Simulation summary

formula, space group, functional, result
CaBi2Te4, R-3m, G0W0@r2SCAN, theoretical G0W0 band gap 1.16 eV
Sb3Te2Se2, C2/m, r2SCAN+rVV10, D_calc 6.05 g/cm³; formation energy ΔEcp relative to the most competing phases 80 meV atom⁻¹; cohesive energy (E_coh) 2.81 eV per atom; total DOS at the Fermi energy 0.39 per eV per atom